Al(CH3)3* → Al(CH3)2* + CH3* on Ru(10-15) with 7.4 CH3/nm² preadsorbed, lateral cell area: 1.35 nm² by rev-vdW-DF2 (remark: this method missed its lab check on clean surfaces' barriers; the layer rearranges into a higher form than its reference, and a lower one may exist; any barrier to entering the layer is left out) => energy of the transition state relative to the gas-phase reactant -0.96 eV